Calculated properties

Compound  Symmetry  Case  Method  Remark  Result
PbBrI  P21/m  -1% biaxial strain in the (100) plane  DSH  -  computed energy band gap 3.84 eV
cubic Y₃ZrO  Pm-3m  -  AM05  -  computed energy band gap 0.00 eV
rhombohedral KIBr₂  R-3m  -  GGA-PBEsol  -  elastic stiffness coefficient c11 8.14 GPa; elastic stiffness coefficient c12 6.72 GPa; elastic stiffness coefficient c13 8.52 GPa; elastic stiffness coefficient c33 21.78 GPa; elastic stiffness coefficient c44 0.17 GPa
tetragonal YPt₂Cu  P4/mmm  constrained to the YPt₂Pd lattice  N12  -  softest optical mode frequency at q = 0 (negative if unstable) 69.52 cm⁻¹
orthorhombic TiRu₇  Fmm2  -  HSE  -  D(E) averaged from about 0.2 eV below to about 0.2 eV above E_F 0.705 states/eV per atom
D022 VPd3  I4/mmm  -1% biaxial strain in the (001) plane  GGA-PBEsol  without LO-TO splitting  maximum zone-center phonon frequency (no LO-TO splitting) 234 cm⁻¹
tetragonal Zr₄Nb₃  I4/mmm  -  GGA-PBEsol  -  D(E) averaged from about 0.2 eV below to about 0.2 eV above E_F 1.827 states/eV per atom
YScCTe  P-6m2  -  PET-OMAD-S (machine-learned potential)  -  softest optical mode frequency at q = 0 (negative if unstable) 79.63 cm⁻¹